With HSE06 with spin-orbit coupling, we obtain for trigonal Cu₂GeI₄ (space group P3̄m1, No. 164) an excess of the least direct gap over the band gap by HSE06 with spin-orbit coupling of 0.00 eV and a narrowing of HSE06's band gap by spin-orbit coupling of 0.34 eV.